{"compound": "tetragonal AgCuBeCl4", "space_group": "I-4", "method": "M06-SX", "volume [Å³ per atom]": 23}
{"compound": "ZrHf2S4Se2", "system": "neutral hafnium vacancy (site 2 of 2) in a sheet, calculated in a cell of 36 atoms", "method": "r2SCAN", "remark": "doubtful: the moment doesn't fit the electron count, so bands are partly filled on this k-mesh", "calculated widest gap near the Fermi level [eV]": 1.207, "calculated gap between filled and empty levels [eV]": 0.000}
{"compound": "tetragonal In5FeY", "space_group": "P4/mmm", "system": "neutral yttrium on the iron site, 28-atom cell, chemical potentials of the pure elements", "method": "PET-OMat-S (machine-learned potential)", "defect formation energy [eV]": 0.4}
{"compound": "tetragonal VNb4Ge3 (100)", "space_group": "I4/mcm", "system": "10.0 Å thick layer", "method": "PET-MAD-S 1.6 (machine-learned potential)", "surface energy [J/m²]": 2.5}
{"compound": "orthorhombic EuSeO3Cl", "space_group": "Pnma", "system": "neutral selenium on the chlorine site, 24-atom cell, chemical potentials of the pure elements", "method": "PBEsol", "defect formation energy [eV]": 2.6}
{"compound": "orthorhombic Bi2O2S", "space_group": "Pnnm", "method": "HSE06", "calculated band gap [eV]": 1.6}
{"compound": "CaNi2In2", "space_group": "C2/m", "system": "(010) surface, 7.9 Å film", "method": "HSE12s", "work function [eV]": 3.7}
{"compound": "MnFeAu4Pd3", "space_group": "Cm", "method": "r2SCAN", "mean distance from Mn to its 12 nearest neighbours [Å]": 2.826, "mean distance from Fe to its 12 nearest neighbours [Å]": 2.802}
{"compound": "CuMoO4", "space_group": "Cmcm", "system": "(110) surface, 9.6 Å film", "method": "HSE06", "electron affinity [eV]": 4.2}
{"compound": "TiCoSi4", "space_group": "R-3m", "system": "(11-20) surface, 5.4 Å film", "method": "SevenNet-l3i5 (machine-learned potential)", "surface energy [J/m²]": 1.6}
{"compound": "Al3Fe2Mn", "system": "(101)-oriented slab, ≈8-Å-thick layer, film plane {310} in the underlying cubic frame, outermost Al exchanged for In", "method": "optB86b-vdW", "net moment [μB per atom]": 0.8}
{"compound": "orthorhombic SnCaO3 (110)", "space_group": "Cmcm", "system": "6.0 Å thick layer", "method": "mBEEF", "remark": "doubtful: it includes the strain energy of another functional's geometry", "surface energy [J/m²]": 1.4}